DFT results

AgAl5 (space group C2/m) was studied in r2SCAN+rVV10, where its DOS near EF (about ±0.4 eV) equals 0.356 states/eV per atom.
Within rev-vdW-DF2, Zr2CN (space group P3m1) is found to have a DOS near EF (about ±0.4 eV) of 0.255 states/eV per atom.
LuScZnIn (space group I4/mmm) was studied in PBEsol, where its DOS near EF (about ±0.4 eV) equals 0.657 states/eV per atom, its arithmetic mean of the Voigt and Reuss shear moduli equals 39.33 GPa, its modulus of elasticity (Hill average) equals 100.5 GPa, its highest Γ-point phonon frequency of the simulation cell equals 207.4 cm-1, its formation energy referenced to the P4/mmm phases of Sc2ZnIn and Lu2ZnIn equals 6.561 meV atom⁻¹ and its ν_VRH equals 0.278.
Within HSE06, Ni4Mo (space group I4/m) is found to have a DOS near EF (about ±0.4 eV) of 0.592 states/eV per atom.
Within rVV10, TiSSe (space group Pmn21) is found to have a DOS near EF (about ±0.4 eV) of 0.323 states/eV per atom.
Pd2CaAs3P (space group Imm2) was studied in revTPSS, where its DOS near EF (about ±0.4 eV) equals 0.292 states/eV per atom.
Si4GeC3 (space group Cm) was studied in HSE06, where its DOS near EF (about ±0.4 eV) equals 0.134 states/eV per atom and its formation energy referenced to the C2/m phases of SiGe and SiC equals 120.8 meV atom⁻¹.
Within AM05, MgZn5Y4Mn2 (space group I4mm) is found to have a DOS near EF (about ±0.4 eV) of 0.833 states/eV per atom, a spin polarization near the Fermi level of -19.08 % and a max. atomic spin moment ms of 3.479 μ_B.